Calculated properties

## amorphous InGaZnO₄, In atom (bonded to 5 O; 3.20 Å from the defect) at interstitial H (charge -1; as H on metal; nearest metals In at 1.7 Å, Ga at 2.4 Å, In at 2.6 Å, In at 3.1 Å and In at 3.2 Å)
DFT (r2SCAN) results
remark: not checked against measurements; a learned potential made the glass; usually not the lowest form at this charge; without the cell's charged background, about 0.2 eV higher per unit of positive charge; with the core hole its sign may differ
In 1s binding energy shift without final-state effects, relative to the In average in the defect-free film: -0.01 eV
In 1s BE shift (initial state only, same atom, defective minus pristine): -0.04 eV